Calculations on ordered Cs₀.₅Rb₀.₅CaYTe₃ in Amm2 (superlattice with a 1 + 1 repeat) with PBE yield an electron band mass of 0.85 m₀. With PBEsol, we obtain for LiGaSeS in P2/c (superlattice with a 2 + 2 repeat) an electron band mass of 0.37 m₀. Calculations on ordered Si₀.₅Ge₀.₅C₃ in P4̄m2 (superlattice with a 1 + 1 repeat) with GFN1-xTB (tight binding) yield an electron band mass of 0.78 m₀. Calculations on ordered Cd₀.₂₅Hg₀.₂₅Zn₀.₅Se₀.₅Te₀.₅ in Pm (superlattice with a 1 + 1 repeat) with r2SCAN yield an electron band mass of 0.07 m₀. With MS2, we obtain for ordered In₀.₅Al₀.₂₅Ga₀.₂₅P₀.₅As₀.₅ in P1 (superlattice with a 2 + 2 repeat) an electron band mass of 0.08 m₀. Calculations on ordered HfGe₀.₅Si₀.₅O₄ in I4̄ with PBEsol yield an electron band mass of 1.21 m₀. With PBEsol, we obtain for ordered Ba₀.₅Sr₀.₅O₂ in C2/m (superlattice with a 2 + 2 repeat) an electron band mass of 1.10 m₀. With PBEsol, we obtain for ordered Zn₀.₂₅Cd₀.₂₅Hg₀.₅S in Pm (superlattice with a 1 + 1 repeat) (remark: doubtful: the gap is so narrow that the bands may be inverted) an electron band mass of 0.05 m₀. Calculations on NaLiSe2 in P63/mmc with PBEsol yield an electron band mass of 0.28 m₀. With GLLB-SC, we obtain for aluminum oxide in Cmc2₁ an electron band mass of 0.50 m₀. Calculations on PbZrO3 in P4mm with PBE yield an electron band mass of 0.31 m₀. With PBE, we obtain for ordered Ba₀.₅Sr₀.₅CaNCl in R3m (superlattice with a 1 + 1 repeat) an electron band mass of 0.83 m₀. Calculations on KLiTe in P4/nmm with LDA yield an electron band mass of 0.23 m₀. With PBE+D3, we obtain for ordered ZnS₀.₅Se₀.₅ in P3m1 an electron band mass of 0.14 m₀. Calculations on ordered Ge₀.₅Sn₀.₅O₂ in P2₁/m with PBE yield an electron band mass of 0.23 m₀. With PBEsol, we obtain for Sr₂TiSnO₆ in P4/mmm (remark: doubtful) an electron band mass of 0.64 m₀.